Crystal	Symmetry	System	Theory	Remark	Highest optical phonon frequency at Γ [cm⁻¹]
InGaO3	R3c	+1.5% biaxial strain in the (0001) plane	DFT-r2SCAN	without LO-TO splitting	637
rhombohedral Ba2Ir2Zn	R-3m	-	DFT-r2SCAN	without LO-TO splitting	225
CsNaZn2P2	P4mm	-	PET-OMat-S (machine-learned potential)	without LO-TO splitting	285
tetragonal PbCdSn2Sb4	I-4	-0.8% (001) biaxial strain	PET-OMat-S (machine-learned potential)	without LO-TO splitting	155
BaFe2C2	I4/mmm	-	AM05	without LO-TO splitting	625
tetragonal Cu4As	I4/m	-	SOGGA11	without LO-TO splitting	195
tetragonal Ag4TiTe4	I-42m	-	DFT-r2SCAN	without LO-TO splitting	247
tetragonal LaGe2 (lanthanum digermanide)	I41/amd	lattice parameters set to LaSi2 values	PET-MAD-S 1.6 (machine-learned potential)	without LO-TO splitting	269
tetragonal K2Li2SeTe	P4mm	-	HISS	without LO-TO splitting	355
trigonal Li2RhO2F	P-3m1	-	SevenNet-0 (machine-learned potential)	without LO-TO splitting	434
rhombohedral Mn5SSe3Te	R3m	lattice parameters set to Zn5SSe3Te values	DFT-PBEsol	without LO-TO splitting	331
monoclinic Cs2SrMg2S4	C2/m	-0.8% (001) biaxial strain	DFT-HSE06	without LO-TO splitting	393